Compound & Symmetry & Theory & Remark & ΔE vs. the cubic diamond phase [meV atom⁻¹] \\
\hline
β-Sn & I4$_{1}$/amd & hybrid DFT (HSE06) & doubtful: it includes the strain energy of another functional's geometry & 106.8 \\